{"formula": "ZrAu2Zn6", "sg": "C2/m", "xc": "DFT-r2SCAN", "mean Bader charge (Zr) [e]": 1.56, "mean Bader charge (Au) [e]": -1.07, "mean Bader charge (Zn) [e]": 0.10}
{"formula": "BaPd4In4", "sg": "I4/m", "xc": "DFT-r2SCAN", "mean Bader charge (Ba) [e]": 1.41, "mean Bader charge (Pd) [e]": -0.78, "mean Bader charge (In) [e]": 0.42}
{"formula": "La3N2Cl3", "sg": "Cmcm", "xc": "r2SCAN+rVV10", "mean Bader charge (La) [e]": 1.90, "mean Bader charge (N) [e]": -1.66, "mean Bader charge (Cl) [e]": -0.79}
{"formula": "PdRhTiSe4", "sg": "#8", "xc": "DFT-r2SCAN", "mean Bader charge (Pd) [e]": 0.21, "mean Bader charge (Rh) [e]": 0.24, "mean Bader charge (Ti) [e]": 1.63, "mean Bader charge (Se) [e]": -0.52}
{"formula": "C13H14O5", "sg": "#4", "xc": "r2SCAN+rVV10", "mean Bader charge (C) [e]": 0.32, "mean Bader charge (H) [e]": 0.10, "mean Bader charge (O) [e]": -1.11}
{"formula": "Tl2CdF8", "sg": "#12", "xc": "DFT-r2SCAN", "mean Bader charge (Tl) [e]": 1.98, "mean Bader charge (Cd) [e]": 1.57, "mean Bader charge (F) [e]": -0.69}
{"formula": "BaNi3Ag2", "sg": "#191", "xc": "DFT-r2SCAN", "mean Bader charge (Ba) [e]": 1.22, "mean Bader charge (Ni) [e]": -0.18, "mean Bader charge (Ag) [e]": -0.34}
{"formula": "La3IrSn3", "sg": "#12", "xc": "DFT-r2SCAN", "mean Bader charge (La) [e]": 1.38, "mean Bader charge (Ir) [e]": -1.65, "mean Bader charge (Sn) [e]": -0.83}
{"formula": "SrRhPtGe2", "sg": "#129", "xc": "DFT-r2SCAN", "mean Bader charge (Sr) [e]": 1.42, "mean Bader charge (Rh) [e]": -0.60, "mean Bader charge (Pt) [e]": -1.25, "mean Bader charge (Ge) [e]": 0.22}
{"formula": "SrNiPdBi2", "sg": "#11", "xc": "DFT-r2SCAN", "mean Bader charge (Sr) [e]": 1.42, "mean Bader charge (Ni) [e]": -0.37, "mean Bader charge (Pd) [e]": -0.60, "mean Bader charge (Bi) [e]": -0.22}
{"formula": "Ca2Mg3Au4", "sg": "P21/c", "xc": "DFT-r2SCAN", "mean Bader charge (Ca) [e]": 1.41, "mean Bader charge (Mg) [e]": 1.55, "mean Bader charge (Au) [e]": -1.87}
{"formula": "NaGaSi3O8", "sg": "P-1", "xc": "DFT-r2SCAN", "mean Bader charge (Na) [e]": 0.91, "mean Bader charge (Ga) [e]": 2.01, "mean Bader charge (Si) [e]": 3.35, "mean Bader charge (O) [e]": -1.62}
{"formula": "YPd2Al5", "sg": "Immm", "xc": "DFT-r2SCAN", "mean Bader charge (Y) [e]": 1.73, "mean Bader charge (Pd) [e]": -3.65, "mean Bader charge (Al) [e]": 1.12}
{"formula": "SrBe6ON4", "sg": "C2/c", "xc": "DFT-r2SCAN", "mean Bader charge (Sr) [e]": 1.57, "mean Bader charge (Be) [e]": 1.72, "mean Bader charge (O) [e]": -1.69, "mean Bader charge (N) [e]": -2.55}
{"formula": "Cs2BeP2Se6", "sg": "#15", "xc": "r2SCAN+rVV10", "mean Bader charge (Cs) [e]": 0.81, "mean Bader charge (Be) [e]": 1.62, "mean Bader charge (P) [e]": 0.41, "mean Bader charge (Se) [e]": -0.68}
{"formula": "C9H14CdN3NaO10", "sg": "#2", "xc": "r2SCAN+rVV10", "mean Bader charge (Na) [e]": 0.91, "mean Bader charge (Cd) [e]": 1.34, "mean Bader charge (C) [e]": 1.10, "mean Bader charge (O) [e]": -1.26, "mean Bader charge (N) [e]": -1.30, "mean Bader charge (H) [e]": 0.31}
{"formula": "TiCoPdSn", "sg": "#216", "xc": "DFT-r2SCAN", "mean Bader charge (Ti) [e]": 1.39, "mean Bader charge (Co) [e]": -0.45, "mean Bader charge (Pd) [e]": -1.06, "mean Bader charge (Sn) [e]": 0.12}
{"formula": "Y4PTe3", "sg": "#65", "xc": "r2SCAN+rVV10", "mean Bader charge (Y) [e]": 1.68, "mean Bader charge (P) [e]": -2.24, "mean Bader charge (Te) [e]": -1.50}
{"formula": "CrSn2O5", "sg": "P-1", "xc": "r2SCAN+U", "mean Bader charge (Cr) [e]": 1.58, "mean Bader charge (Sn) [e]": 2.50, "mean Bader charge (O) [e]": -1.32}
{"formula": "CaZrIr4", "sg": "#216", "xc": "DFT-r2SCAN", "mean Bader charge (Ca) [e]": 1.34, "mean Bader charge (Zr) [e]": 1.78, "mean Bader charge (Ir) [e]": -0.78}
{"formula": "SrFeB", "sg": "#129", "xc": "r2SCAN+rVV10", "mean Bader charge (Fe) [e]": 0.06, "mean Bader charge (B) [e]": -0.91}
{"formula": "Sc5Ga2Ge2", "sg": "#64", "xc": "DFT-r2SCAN", "mean Bader charge (Sc) [e]": 1.50, "mean Bader charge (Ga) [e]": -1.79, "mean Bader charge (Ge) [e]": -1.97}
{"formula": "Ta6NiAl2", "sg": "P-62m", "xc": "DFT-r2SCAN", "mean Bader charge (Ta) [e]": 0.35, "mean Bader charge (Ni) [e]": -1.65, "mean Bader charge (Al) [e]": -0.22}
{"formula": "C6H12N10O3", "sg": "#2", "xc": "r2SCAN+rVV10", "mean Bader charge (C) [e]": 1.40, "mean Bader charge (H) [e]": 0.44, "mean Bader charge (O) [e]": -1.28, "mean Bader charge (N) [e]": -0.99}